Compound	Symmetry	Case	Functional	Remark	Result
MoRe2O9	Cmmm	-	RPBE	doubtful	N(E) within ~0.4 eV of E_F 0.302 states/eV per atom
Hf4Co4Ge7	I4/mmm	+1% biaxial strain in the (001) plane, other dimensions held	DFT-PBE	doubtful: the average over energy may be far from the value at the Fermi level itself, and can even change the other way	N(E) within ~0.4 eV of E_F 0.573 states/eV per atom
ReMo3S8	Imm2	-1% biaxial strain in the (010) plane	rev-vdW-DF2	-	N(E) within ~0.4 eV of E_F 0.243 states/eV per atom; energy relative to the unstrained structure 2.649 meV per atom; mean in-plane stress σ_∥ (positive = tensile) -2.295 GPa
VTa3S10	Pmm2	-	DFT (r2SCAN)	-	N(E) within ~0.4 eV of E_F 0.407 states/eV per atom
BeInN	P21/c	on the lattice of LiBeN	vdW-DF2	-	N(E) within ~0.4 eV of E_F 0.133 states/eV per atom
MoFeCo2P2	P-62m	+3% uniaxial strain along [0001]	DFT (LDA)	-	N(E) within ~0.4 eV of E_F 0.824 states/eV per atom; spin polarisation in the vicinity of the Fermi level -17.21 %; max. atomic spin moment m_s 1.877 Bohr magnetons
trititanium pentoxide (Ti3O5)	C2/m	+1% biaxial strain in the (100) plane, other dimensions held	DFT-PBEsol	-	N(E) within ~0.4 eV of E_F 0.393 states/eV per atom; energy relative to the unstrained structure 2.976 meV per atom; mean in-plane stress σ_∥ (positive = tensile) 4.832 GPa
pentaniobium trisilicide (Nb5Si3)	P63/mcm	at 4 GPa	optB88-vdW	-	N(E) within ~0.4 eV of E_F 0.696 states/eV per atom
spinel CuGa2O4	Fd-3m	-	DFT-PBEsol	not the ground state; doubtful	N(E) within ~0.4 eV of E_F 0.483 states/eV per atom; spin polarisation in the vicinity of the Fermi level -28.17 %
Pb3Si4Ge7	Cm	on the lattice of Sn3Si4Ge7	DFT-PBEsol	-	N(E) within ~0.4 eV of E_F 0.113 states/eV per atom
Ge7C	P3m1	-	WC	-	N(E) within ~0.4 eV of E_F 0.114 states/eV per atom
HfTi5N6	C2/m	-1.6% uniaxial strain along [100]	AM05	-	N(E) within ~0.4 eV of E_F 0.387 states/eV per atom